MgIn (#123), (110) single crystal, transport along [001], fully diffuse surface scattering (p = 0) / r²SCAN + a Boltzmann size-effect model (remark: not checked against measurements; its bulk resistivity comes from a calculation that missed its lab check) / electrical resistivity as a 5 nm thin film at 295 K: 13.5 uOhm cm / electrical resistivity as a 10 nm thin film at 295 K: 9.99 uOhm cm / electrical resistivity as a 20 nm thin film at 295 K: 8.00 uOhm cm
LiCu2Si (#225), (110) single crystal, transport along [1-10], fully diffuse surface scattering (p = 0) / r²SCAN + a Boltzmann size-effect model (remark: not checked against measurements; its bulk resistivity comes from a calculation that missed its lab check) / electrical resistivity as a 5 nm thin film at 295 K: 11.8 uOhm cm / electrical resistivity as a 10 nm thin film at 295 K: 8.80 uOhm cm / electrical resistivity as a 20 nm thin film at 295 K: 7.06 uOhm cm
ScNi2In (Fm-3m), (110) top surface, current along [1-10], single crystal with fully diffuse surfaces / r²SCAN + a Boltzmann size-effect model (remark: not checked against measurements; its bulk resistivity comes from a calculation that missed its lab check) / electrical resistivity as a 5 nm thin film at 295 K: 28.2 uOhm cm / electrical resistivity as a 10 nm thin film at 295 K: 21.1 uOhm cm / electrical resistivity as a 20 nm thin film at 295 K: 17.6 uOhm cm
CuBe2 (Fd-3m), averaged over orientations, single crystal with fully diffuse surfaces / PBEsol + a Boltzmann size-effect model (remark: not checked against measurements; its bulk resistivity comes from a calculation that missed its lab check) / electrical resistivity as a 5 nm thin film at 295 K: 16.2 uOhm cm / electrical resistivity as a 10 nm thin film at 295 K: 11.1 uOhm cm / electrical resistivity as a 20 nm thin film at 295 K: 8.19 uOhm cm / electrical resistivity as a 50 nm thin film at 295 K: 6.27 uOhm cm
Li2MgIn (#225), Fuchs–Sondheimer p = 0, no grain-boundary scattering, averaged over orientations / RPBE + a Boltzmann size-effect model (remark: not checked against measurements; its bulk resistivity comes from a calculation that missed its lab check) / electrical resistivity as a 5 nm thin film at 295 K: 21.2 uOhm cm / electrical resistivity as a 10 nm thin film at 295 K: 15.8 uOhm cm / electrical resistivity as a 20 nm thin film at 295 K: 12.9 uOhm cm / electrical resistivity as a 50 nm thin film at 295 K: 11.1 uOhm cm
211 MAX phase Nb2AlC, Fuchs–Sondheimer p = 0, no grain-boundary scattering, averaged over orientations / PBEsol + a Boltzmann size-effect model (remark: not checked against measurements; its bulk resistivity comes from a calculation that missed its lab check) / electrical resistivity as a 5 nm thin film at 295 K: 46.7 uOhm cm / electrical resistivity as a 10 nm thin film at 295 K: 36.3 uOhm cm / electrical resistivity as a 20 nm thin film at 295 K: 30.8 uOhm cm / electrical resistivity as a 50 nm thin film at 295 K: 27.5 uOhm cm
L1₂-ordered Pt3Ag, monocrystalline with (001) top facet, current flow in the plane of that facet and normal to [100], zero surface specularity / r²SCAN + a Boltzmann size-effect model (remark: not checked against measurements; its bulk resistivity comes from a calculation that missed its lab check) / electrical resistivity as a 5 nm thin film at 295 K: 15.8 uOhm cm / electrical resistivity as a 10 nm thin film at 295 K: 12.9 uOhm cm / electrical resistivity as a 20 nm thin film at 295 K: 11.1 uOhm cm
D022 HfGa3, (100) single crystal, transport along [010], fully diffuse surface scattering (p = 0) / r²SCAN + a Boltzmann size-effect model (remark: not checked against measurements; its bulk resistivity comes from a calculation that missed its lab check) / electrical resistivity as a 5 nm thin film at 295 K: 31.2 uOhm cm / electrical resistivity as a 10 nm thin film at 295 K: 21.6 uOhm cm / electrical resistivity as a 20 nm thin film at 295 K: 16.2 uOhm cm